DFT results

* bare GaAs(110), surface As atom (bonded to 3 Ga, and to Pt of the adsorbate; 0.2 Å below the adsorbate-free surface's top heavy atom) beside intact adsorbed Pt(MeCp)Me3, coverage 0.74 per nm²: PBEsol ΔSCF on r2SCAN+rVV10 geometries (remark: its lab check passed, but had no case like this; partly dissociated, with a bond stretched by over 18%; its calibration, in a metal, may not carry over) core-level As 3d5/2 binding energy (from the vacuum level of the adsorbate-free surface, calibrated to one measured line) 45.82 eV